{"formula": "Zn4STe2Se", "sg": "Pm, No. 6", "xc": "LC-ωPBE", "remark": "doubtful: it includes the strain energy of another functional's geometry", "energy relative to the composition-weighted average of Zn4STe3 and Zn4SSe3 in their R3m forms [meV per atom]": 10.54}